KScTe2 (space group R-3m) by MS1 => enthalpy of formation -1.4 eV atom⁻¹
CoPdNi2 (space group R3m) by PBEsol+DMFT => largest paramagnetic-state d-shell local moment at long times 1.220 μ_B, maximum instantaneous local moment of a d shell 1.763 μ_B, mass enhancement m*/m 2.669
SrCaMg4In2Sn2 (space group Amm2) by hybrid DFT (HSE06) => theoretical energy band gap 0.0 eV
MoTaNbC3 (space group P4mm) by r²SCAN+rVV10 => density of states N(E) averaged over approximately E_F ± 0.4 eV 0.434 states/eV per atom
GaAlNAs (space group P3m1), under an applied pressure of 3 GPa by DFT (r2SCAN) => density of states N(E) averaged over approximately E_F ± 0.2 eV 0.110 states/eV per atom, Drude ħω_p (rms average over x, y and z) 2.300 eV, free-carrier plasma energy in the ab plane 2.495 eV, c-axis Drude plasma frequency 1.850 eV, (ρλ)_avg over directions 50.97 10⁻¹⁶ Ω m², basal-plane ρλ 40.74 10⁻¹⁶ Ω m²
Zn3Al2S5Se (space group R3), ε_biax = -1% in the (0001) plane by DFT-PBEsol => softest optical mode frequency at q = 0 (negative if unstable) 74.43 cm^-1, mean electronic dielectric constant ε_∞ 5.803, static refractive index n(0) averaged over directions 2.409, n_e − n_o 0.037
Hf2TaAlC4 (space group Pmmm) by SevenNet-l3i5 (machine-learned potential) => enthalpy of formation -0.5 eV atom⁻¹
NbVO5 (space group Pmn21), ε_biax = +1.6% in the (001) plane by DSH => theoretical smallest direct gap 4.812 eV
BaSr2S3 (space group P-3m1) by DFT (r2SCAN) => enthalpy of formation -2.4 eV atom⁻¹
CrGe2 (space group I4/mmm) by SevenNet-0 (machine-learned potential) => enthalpy of formation 0.1 eV atom⁻¹
V3CrMo (space group Cmcm) by DFT-PBEsol => cell volume per atom 13 Å³/atom
Y3GaAlN5 (space group I4mm) by hybrid DFT (HSE06) => theoretical energy band gap 1.0 eV